First-principles data

## the gas-phase reaction RuCp2 + SiCl(OSiH3)3 → RuCpCl + Si(OSiH3)3(cyclo[CHCHCHCHCH]), second reactant: a molecular model of a chloride; surface modeled: silica
ωB97X-D3(BJ) results
ΔS of reaction at 1 bar and 298 K: 44.9 J/(mol K)